Computed values

## Mo (110), bare, reaction InMe3 → InMe2* + Me* (InMe3 = trimethylindium) at a full inhibitor layer of butanethiol (bound by BuSH → C4H9S* + ½ H2; 5.9 per nm²), less one molecule per cell,, surface cell area 1.54 nm²
rev-vdW-DF2//r²SCAN+rVV10 results
remark: not checked against measurements; other bonds change too; the inhibitors move aside, over an unknown barrier
reaction energy with the products still adsorbed, referenced to the separated reactants: -1.33 eV

## decomposition of surface-bound CHNC(CH3)NC to surface-bound CNC(CH3)NC and hydrogen adatom on Ru(0001)
rev-vdW-DF2 results
remark: not checked against measurements
ΔE_rxn (species adsorbed separately): -0.25 eV